formula & symmetry & expt. & theory & remark & result \\
\hline
double perovskite Ba$_{2}$YOsO$_{6}$ & - & - & DFT-HSE06 & - & high-frequency relative permittivity 4.74; refractive index (RI) 2.18; linear birefringence 0.000; sub-bandgap reflectance 0.137; electronic contribution to the polarizability 19.4 Å³ per formula unit \\
Zr$_{2}$MoO$_{6}$ & P$\bar{1}$ & - & r2SCAN+U and HSE06 & - & high-frequency relative permittivity 5.64; vibrational part of the static dielectric constant 16.7; refractive index (RI) 2.38; linear birefringence 0.355; sub-bandgap reflectance 0.166; electronic contribution to the polarizability 14.8 Å³ per formula unit \\
barium hydroxybromide (Ba(OH)Br) & Pnma & - & DFT-r2SCAN & - & high-frequency relative permittivity 3.07; vibrational part of the static dielectric constant 6.26; refractive index (RI) 1.75; linear birefringence 0.056; sub-bandgap reflectance 0.075; electronic contribution to the polarizability 8.55 Å³ per formula unit \\
thallium hexachloroplatinate & Fm-3m, No. 225 & - & r2SCAN and r2SCAN+rVV10 & - & high-frequency relative permittivity 4.28; vibrational part of the static dielectric constant 8.46; refractive index (RI) 2.07; linear birefringence 0.000; sub-bandgap reflectance 0.121; electronic contribution to the polarizability 28.4 Å³ per formula unit \\
germanium diselenide (GeSe$_{2}$) & Fdd2 & GeSe2 (phase not stated): refractive index = 3.32 (at 589 nm, greatest principal value) & r2SCAN and r2SCAN+rVV10 & - & high-frequency relative permittivity 6.11; vibrational part of the static dielectric constant 2.16; refractive index (RI) 2.47; linear birefringence 0.193; sub-bandgap reflectance 0.180; electronic contribution to the polarizability 13.2 Å³ per formula unit \\
Al$_{4}$GeS$_{7}$ & Pmn2$_{1}$ & - & DFT-HSE06 & - & high-frequency relative permittivity 4.53; refractive index (RI) 2.13; linear birefringence 0.082; sub-bandgap reflectance 0.130; electronic contribution to the polarizability 37.0 Å³ per formula unit \\
Ba$_{2}$CuO$_{2}$Cl & R$\bar{3}$m & - & DFT-r2SCAN & - & high-frequency relative permittivity 3.50; vibrational part of the static dielectric constant 4.84; refractive index (RI) 1.87; linear birefringence 0.100; sub-bandgap reflectance 0.092; electronic contribution to the polarizability 16.3 Å³ per formula unit \\
slaked lime (Ca(OH)$_{2}$) & P$\bar{3}$m1 & refractive index = 1.574 (at 589 nm), size of the birefringence = 0.029 (portlandite, optically negative) & DFT-HSE06 & - & high-frequency relative permittivity 2.49; refractive index (RI) 1.58; linear birefringence 0.041; sub-bandgap reflectance 0.050; electronic contribution to the polarizability 4.15 Å³ per formula unit \\
SrSn$_{2}$Te$_{3}$ & P$\bar{3}$m1 & - & r2SCAN and r2SCAN+rVV10 & - & high-frequency relative permittivity 15.1; vibrational part of the static dielectric constant 106; refractive index (RI) 3.89; linear birefringence 0.684; sub-bandgap reflectance 0.349; electronic contribution to the polarizability 40.0 Å³ per formula unit \\
SrZnO2 & Pna21 & - & DFT-r2SCAN & - & high-frequency relative permittivity 3.60; vibrational part of the static dielectric constant 5.54; refractive index (RI) 1.90; linear birefringence 0.058; sub-bandgap reflectance 0.096; electronic contribution to the polarizability 6.96 Å³ per formula unit \\
Sr$_{5}$Cu$_{2}$O$_{8}$ & I4/mmm & - & DFT-r2SCAN & - & high-frequency relative permittivity 4.58; vibrational part of the static dielectric constant 9.34; refractive index (RI) 2.14; linear birefringence 0.345; sub-bandgap reflectance 0.132; electronic contribution to the polarizability 27.5 Å³ per formula unit \\
Nd$_{5}$As$_{2}$O$_{10}$Cl & C2/m & - & DFT-HSE06 & - & high-frequency relative permittivity 3.89; refractive index (RI) 1.97; linear birefringence 0.085; sub-bandgap reflectance 0.107; electronic contribution to the polarizability 33.8 Å³ per formula unit \\
BaSm$_{2}$NiO$_{5}$ & Immm & - & DFT-HSE06 & - & high-frequency relative permittivity 4.20; refractive index (RI) 2.05; linear birefringence 0.041; sub-bandgap reflectance 0.118; electronic contribution to the polarizability 16.0 Å³ per formula unit \\
ZnTi(SO$_{4}$)$_{3}$ & R3c & - & DFT-HSE06 & - & high-frequency relative permittivity 2.91; refractive index (RI) 1.71; linear birefringence 0.019; sub-bandgap reflectance 0.068; electronic contribution to the polarizability 21.4 Å³ per formula unit \\
Mg$_{2}$TeS & I$\bar{4}$2d & - & DFT-HSE06 & - & high-frequency relative permittivity 4.47; refractive index (RI) 2.12; linear birefringence 0.006; sub-bandgap reflectance 0.128; electronic contribution to the polarizability 14.0 Å³ per formula unit \\
calcium carbonate (CaCO$_{3}$) & P$\bar{1}$ & CaCO3 (R-3c): refractive index = 1.59 (293 K, average value); CaCO3 (calcite, R-3c): electronic permittivity = 2.683 (in the basal plane, extrapolated from visible refractive index, refractive index dispersion), size of the birefringence = 0.17 (visible) & DFT-HSE06 & - & high-frequency relative permittivity 2.59; refractive index (RI) 1.61; linear birefringence 0.183; sub-bandgap reflectance 0.055; electronic contribution to the polarizability 4.96 Å³ per formula unit \\
La$_{2}$Mn$_{2}$O$_{7}$ & Fd$\bar{3}$m & - & DFT-HSE06 & - & high-frequency relative permittivity 6.73; refractive index (RI) 2.59; linear birefringence 0.000; sub-bandgap reflectance 0.197; electronic contribution to the polarizability 21.3 Å³ per formula unit \\
Lu2V2O7 & P1 & - & r2SCAN+U and HSE06 & - & high-frequency relative permittivity 4.52; vibrational part of the static dielectric constant 20.8; refractive index (RI) 2.13; linear birefringence 0.480; sub-bandgap reflectance 0.130; electronic contribution to the polarizability 19.7 Å³ per formula unit \\
Li$_{2}$EuSiO$_{4}$ & P3$_{1}$21 & - & PBEsol+U & - & high-frequency relative permittivity 3.26; vibrational part of the static dielectric constant 5.78; refractive index (RI) 1.81; linear birefringence 0.010; sub-bandgap reflectance 0.082; electronic contribution to the polarizability 9.22 Å³ per formula unit \\
G-type lanthanum disilicate & - & La2Si2O7 (phase not stated): refractive index = 1.752 (at 589 nm, least principal value) & DFT-r2SCAN & - & high-frequency relative permittivity 3.22; vibrational part of the static dielectric constant 10.1; refractive index (RI) 1.80; linear birefringence 0.007; sub-bandgap reflectance 0.081; electronic contribution to the polarizability 16.0 Å³ per formula unit \\
Sr$_{5}$Se$_{4}$S & I4/mmm & - & DFT-HSE06 & - & high-frequency relative permittivity 4.57; refractive index (RI) 2.14; linear birefringence 0.002; sub-bandgap reflectance 0.132; electronic contribution to the polarizability 38.6 Å³ per formula unit \\
TaNb$_{3}$(PO$_{4}$)$_{6}$ & R3 & - & PBEsol+U & has imaginary modes & high-frequency relative permittivity 3.52; refractive index (RI) 1.88; linear birefringence 0.023; sub-bandgap reflectance 0.093; electronic contribution to the polarizability 53.8 Å³ per formula unit; ω$_{LO}$,max 1227 cm-1 \\
BaMoF$_{5}$ & C2/c & - & DFT-HSE06 & - & high-frequency relative permittivity 2.15; refractive index (RI) 1.47; linear birefringence 0.013; sub-bandgap reflectance 0.036; electronic contribution to the polarizability 9.08 Å³ per formula unit \\
NiScTeO$_{6}$ & P4$_{2}$nm & - & r2SCAN+U and HSE06 & - & high-frequency relative permittivity 5.24; vibrational part of the static dielectric constant 8.01; refractive index (RI) 2.29; linear birefringence 0.365; sub-bandgap reflectance 0.154; electronic contribution to the polarizability 13.9 Å³ per formula unit \\